Simulation summary

BiTlF6 (space group R-3, No. 148) by r²SCAN (remark: doubtful: it relaxed to a cell whose proportions differ from the given one's by over 8%; without LO-TO splitting) → highest-frequency Γ mode without LO–TO splitting 510 cm⁻¹
alpha-zinc pyrovanadate (space group C2/c, No. 15), +2.25% shear deformation between [010] and [100] by r²SCAN (remark: without LO-TO splitting) → highest-frequency Γ mode without LO–TO splitting 980 cm⁻¹
CaMn2Bi2 (space group P-3m1) by HSE06 (remark: not the ground state; without LO-TO splitting) → highest-frequency Γ mode without LO–TO splitting 183 cm⁻¹
H2InBr5 (space group P1, No. 1), in the H2GaBr5 lattice by PET-OMat-S+D3(BJ) (machine-learned potential) (remark: without LO-TO splitting) → highest-frequency Γ mode without LO–TO splitting 2239 cm⁻¹
Ag3AsSe4 (space group P-43m, No. 215), -0.8% (111) biaxial strain by PET-OMAD-S (machine-learned potential) (remark: without LO-TO splitting) → highest-frequency Γ mode without LO–TO splitting 231 cm⁻¹
GaAlB2N4 (space group Amm2, No. 38), -1.6% (001) biaxial strain by r²SCAN (remark: without LO-TO splitting) → highest-frequency Γ mode without LO–TO splitting 973 cm⁻¹
Sc2S (space group P-3m1, No. 164), under uniaxial strain of +3.6% in the [1-100] direction by r²SCAN (remark: without LO-TO splitting) → highest-frequency Γ mode without LO–TO splitting 332 cm⁻¹
Cs2NaHgF6 (space group Fm-3m), at 4 GPa by HSE06 (remark: without LO-TO splitting) → highest-frequency Γ mode without LO–TO splitting 455 cm⁻¹
Sc3GaO (space group Pmmm) by GGA-PBEsol (remark: without LO-TO splitting) → highest-frequency Γ mode without LO–TO splitting 530 cm⁻¹
CoPtCu10 (space group C2/m, No. 12), at 1.5 GPa by r²SCAN (remark: without LO-TO splitting) → highest-frequency Γ mode without LO–TO splitting 264 cm⁻¹
Sc2CuAgSe4 (space group Cm, No. 8), at 1.5 GPa by r²SCAN (remark: without LO-TO splitting) → highest-frequency Γ mode without LO–TO splitting 283 cm⁻¹
AlB4N5 (space group Imm2), -1% biaxial strain in the (001) plane by r²SCAN (remark: without LO-TO splitting) → highest-frequency Γ mode without LO–TO splitting 1174 cm⁻¹
ZrTiTe4 (space group P2/m), +1.2% biaxial strain in the (100) plane by rVV10 (remark: without LO-TO splitting) → highest-frequency Γ mode without LO–TO splitting 225 cm⁻¹
VTiSi (space group P4/nmm) by GGA-PBEsol (remark: without LO-TO splitting) → highest-frequency Γ mode without LO–TO splitting 439 cm⁻¹
Hg4Se2STe (space group Pm, No. 6) by Stillinger-Weber (force field) (remark: without LO-TO splitting) → highest-frequency Γ mode without LO–TO splitting 325 cm⁻¹
potassium dichloroargentate (space group P-4m2, No. 115) by r²SCAN (remark: doubtful; without LO-TO splitting) → highest-frequency Γ mode without LO–TO splitting 225 cm⁻¹